Task: estimate the HSE06 hybrid DFT result for a near-interface H-decorated C_Si defect in the polar-face SiO₂/4H-SiC stack (5.8 Å deep in 4H-SiC, interface 1, Si-face (0001) 4H-SiC/SiO₂) (remark: one site in one model; not checked against measurements).
Answer: hydrogen binding energy referenced to the isolated atom in the n-type limit (Fermi energy at the CBM of 4H-SiC, positive if favorable) 2.27 eV

Q: What does HISS give for an O vacancy with added H near the interface of amorphous HfO2 on amorphous InGa3Zn2O8 (1.4 Å into the amorphous InGa3Zn2O8 from interface 1) (remark: one site in one model; includes a wider rearrangement of the stack; a lower structure may be missing; the passivant doesn't stay bonded at the defect; not checked against measurements)?
A: The binding energy of H relative to a free H atom (positive if bound), charge state +2 before and after binding is 1.33 eV.

Task: estimate the r2SCAN meta-GGA result for O vacancy with added H near the amorphous SiO₂/amorphous InGaZnO₄ interface (model 2) (1.7 Å from interface 1 on the amorphous SiO₂ side) (remark: one site in one model; the passivant doesn't stay bonded at the defect; includes a wider rearrangement of the stack; an unsure charge correction; not checked against measurements).
Answer: E_b(H) at E_F = E_C of a-InGaZnO₄ (vs. free H atom, E_b > 0 means bound) 3.56 eV

Task: estimate the HISS result for a regular silicon-silicon bond with extra hydrogen close to the interface between SiO₂ and Si(001) (model 2) (Si side of interface 1, d = 1.9 Å) (remark: one site in one model; not checked against measurements).
Answer: binding energy of H relative to a free H atom (positive if bound), charge state +1 before and after binding 3.66 eV, binding energy relative to an isolated H atom with the Fermi level at the Si valence band maximum (positive = bound) 2.33 eV, binding energy referenced to a single H atom in vacuum (Fermi level midway between the Si VBM and CBM, positive for exothermic binding) 1.63 eV and H binding energy with respect to the isolated atom, Fermi energy at the conduction-band edge of Si (positive if binding is favourable) 1.59 eV

Q: What does r2SCAN meta-GGA give for oxygen vacancy with incorporated hydrogen near the interface between amorphous Al₂O₃ and the amorphous InGaZnO₄ beneath it (2.0 Å from interface 1 on the amorphous Al₂O₃ side) (remark: one site in one model; not checked against measurements)?
A: The binding energy of H relative to a free H atom (positive if bound), charge state +1 before and after binding is 3.65 eV.

Task: estimate the r2SCAN meta-GGA result for an O vacancy with added H near the interface of La-doped HfO2/SiO2 on Si(001) (0.2 Å into the amorphous HfO2 from interface 2, the first interface of SiO2 with HfO2) (remark: one site in one model; includes a wider rearrangement of the stack; not checked against measurements).
Answer: binding energy of H relative to a free H atom (positive if bound), charge state +1 before and after binding 3.51 eV

Q: What does r2SCAN meta-GGA give for the H-decorated •Ge≡Ge_3 center in the near-interface region of an Al₂O₃/Ge(001) stack (0.5 Å into the germanium from its lower (001) interface with Al₂O₃ (interface 2)) (remark: one site in one model; a lower structure may be missing; not checked against measurements)?
A: The binding energy of H relative to a free H atom (positive if bound), charge state 0 before and after binding is 3.00 eV, the binding energy relative to an isolated H atom with the Fermi level at the Ge valence band maximum (positive = bound) is 2.88 eV, the binding energy referenced to a single H atom in vacuum (Fermi level midway between the Ge VBM and CBM, positive for exothermic binding) is 2.75 eV and the H binding energy with respect to the isolated atom, Fermi energy at the conduction-band edge of Ge (positive if binding is favourable) is 2.62 eV.

Q: What does r2SCAN meta-GGA give for an O vacancy with added H near the interface of SiO2 on the polar faces of GaN (GaN(0001)/a-SiO₂, Ga face, interface 1, distance 0.7 Å into a-SiO₂) (remark: one site in one model; includes a wider rearrangement of the stack; not checked against measurements)?
A: The binding energy of H relative to a free H atom (positive if bound), charge state -1 before and after binding is 3.40 eV and the H binding energy relative to the gas-phase atom (positive when bound, electron chemical potential at the GaN CBM) is 3.11 eV.

Task: estimate the r2SCAN meta-GGA result for W_Ga-H complex near the a-Al₂O₃/a-InGa₃Zn₂O₈ interface (6.3 Å from interface 1 on the amorphous InGa₃Zn₂O₈ side) (remark: one site in one model; includes a wider rearrangement of the stack; an unsure charge correction; not checked against measurements).
Answer: binding energy of H relative to a free H atom (positive if bound), charge state +3 before and after binding 3.89 eV, dissociation energy for release of a free H atom, E_F = E_VBM of a-InGa₃Zn₂O₈ 5.60 eV, energy required to remove the H atom to a free atom, with the Fermi level at midgap of amorphous InGa₃Zn₂O₈ 4.75 eV and E_b(H) at E_F = E_C of a-InGa₃Zn₂O₈ (vs. free H atom, E_b > 0 means bound) 3.59 eV

Task: estimate the r2SCAN meta-GGA result for Ge on In's site with added H near the interface of amorphous Al2O3 on bixbyite In2O3(001) (3.7 Å into the bixbyite In2O3 from interface 1) (remark: one site in one model; not checked against measurements).
Answer: binding energy with respect to free atomic hydrogen (positive if bound) for E_F at the valence band edge of bixbyite-type In₂O₃ 3.95 eV, H binding energy E_b (free-atom reference, positive if bound, E_F at bixbyite In₂O₃ midgap) 3.12 eV and H binding energy relative to the gas-phase atom (positive when bound, electron chemical potential at the CBM of bixbyite In₂O₃) 2.29 eV

Task: estimate the HISS result for a complex of added H and an As dangling bond (back bonds to two Ga and one In) in the vicinity of the Al₂O₃–In₀.₅Ga₀.₅As(110) interface (interface 1 (upper (110) face of In₀.₅Ga₀.₅As under Al₂O₃), 0.6 Å into In₀.₅Ga₀.₅As) (remark: one site in one model; the defect moves or rebonds away from this site; a lower structure may be missing; not checked against measurements).
Answer: binding energy of H relative to a free H atom (positive if bound), charge state 0 before and after binding 2.20 eV, binding energy of H in the p-type limit (E_F at the In₀.₅Ga₀.₅As VBM, free-atom reference, positive if bound) 2.20 eV, binding energy relative to an isolated H atom with the Fermi level at midgap of In₀.₅Ga₀.₅As (positive = bound) 1.89 eV and H binding energy relative to the gas-phase atom (positive when bound, electron chemical potential at the In₀.₅Ga₀.₅As CBM) 1.47 eV

Task: estimate the r2SCAN meta-GGA result for oxygen vacancy with incorporated hydrogen near the interface between amorphous HfO₂ and the amorphous In₂O₃ beneath it (6.5 Å from interface 1 on the amorphous In₂O₃ side) (remark: one site in one model; not checked against measurements).
Answer: binding energy of H relative to a free H atom (positive if bound), charge state +1 before and after binding 2.91 eV

Task: estimate the r²SCAN+rVV10 result for the O-centered Hf₂O dangling bond near the monolayer WS₂–amorphous HfO₂ interface after H addition (1.2 Å from interface 1 on the amorphous HfO₂ side) (remark: one site in one model; a lower structure may be missing; not checked against measurements).
Answer: binding energy of H relative to a free H atom (positive if bound), charge state 0 before and after binding 4.99 eV, binding energy (positive if bound) relative to a free H atom (Fermi level at the VBM of monolayer WS2) 4.77 eV, binding energy (positive if bound) relative to a free H atom (Fermi level at mid-gap of monolayer WS2) 3.92 eV and binding energy (positive if bound) relative to a free H atom (Fermi level at the CBM of monolayer WS2) 3.06 eV

Task: estimate the HSE06 hybrid DFT result for a Si dangling bond (backed by two Si and one Ge) with added H near the interface of HfO2/SiO2 on Si0.5Ge0.5(001) strained to Si (0.6 Å deep in Si₀.₅Ge₀.₅ from interface 4, the bottom (001) face of Si₀.₅Ge₀.₅ in contact with SiO₂) (remark: one site in one model; a lower structure may be missing; this method missed its lab check).
Answer: binding energy of H relative to a free H atom (positive if bound), charge state 0 before and after binding 3.30 eV, binding energy of H in the p-type limit (E_F at the Si₀.₅Ge₀.₅ VBM, free-atom reference, positive if bound) 3.30 eV, binding energy relative to an isolated H atom with the Fermi level at midgap of Si₀.₅Ge₀.₅ (positive = bound) 3.22 eV and H binding energy relative to the gas-phase atom (positive when bound, electron chemical potential at the Si₀.₅Ge₀.₅ CBM) 2.85 eV

Q: What does HISS give for oxygen vacancy with incorporated hydrogen near the interface between amorphous HfO₂ and the amorphous InGaZn₄O₇ beneath it (2.7 Å from interface 1 on the amorphous InGaZn₄O₇ side) (remark: one site in one model; includes a wider rearrangement of the stack; a lower structure may be missing; the passivant doesn't stay bonded at the defect; not checked against measurements)?
A: The dissociation energy for release of a free H atom, E_F = E_VBM of a-InGaZn₄O₇ is 5.69 eV and the energy required to remove the H atom to a free atom, with the Fermi level at midgap of amorphous InGaZn₄O₇ is 4.00 eV.

Task: estimate the HISS result for an O vacancy with added H near the interface of amorphous HfO2 on monolayer WSe2 (2.0 Å into the amorphous HfO2 from interface 1) (remark: one site in one model; the defect moves or rebonds away from this site; includes a wider rearrangement of the stack; a lower structure may be missing; the passivant doesn't stay bonded at the defect; a nearby site is lower; a lower state of another sort isn't counted; an unsure charge correction; not checked against measurements).
Answer: binding energy (positive if bound) relative to a free H atom (Fermi level at the VBM of monolayer WSe2) 3.55 eV and binding energy (positive if bound) relative to a free H atom (Fermi level at mid-gap of monolayer WSe2) 2.64 eV